DFT results

crystal  symmetry  functional  reflectance at 450 nm [%]  reflectance at 550 nm [%]  reflectance at 633 nm [%]  reflectance at 650 nm [%]
Ca4In5Ga2  P2/m  DFT-r2SCAN  61  67  70  70
HfZr2Rh  P4/mmm  DFT-r2SCAN  51  62  61  60
ordered TiSb0.5P0.5  No. 194  DFT-r2SCAN  49  42  46  47
Nb2RuAu  No. 123  DFT-r2SCAN  57  63  64  63
Zr4InN  P2/m  DFT-r2SCAN  50  50  54  55
Ba2Zn3In2  No. 12  DFT-r2SCAN  50  47  44  46
SrCuGa2Al  No. 119  DFT-r2SCAN  54  52  45  44
Ti3InO  Pm-3m  DFT-r2SCAN  57  54  54  55
Y2FeCoSi2  No. 115  DFT-r2SCAN  34  40  47  49
Hf2ZrPt  No. 123  DFT-r2SCAN  55  63  66  66
CuZn2GeSe4  No. 121  DFT-r2SCAN  26  22  26  25
GdMn4Al8  No. 139  DFT-r2SCAN  50  48  51  51
Ba2LaPd9  No. 166  DFT-r2SCAN  51  53  54  55
La6Ir2AsSe3  No. 12  r2SCAN+rVV10  38  35  28  27
Ti3WIr2  No. 65  DFT-r2SCAN  58  64  64  63
La3Y2Ag3  No. 71  DFT-r2SCAN  52  55  55  56